First-principles data

amorphous SiOₓ with x = 1.75 (modelled as Si40O70), one H2 molecule, at one cell's lowest site, centred 3.07 Å from the nearest atom of the undisturbed glass, closest contact H to O 2.85 Å
functional: r²SCAN+rVV10
remark: not checked against measurements; the glass is a bond-switching model
solution energy (from the free gas, negative if bound): -0.13 eV
zero-point correction to the solution energy: 0.05 eV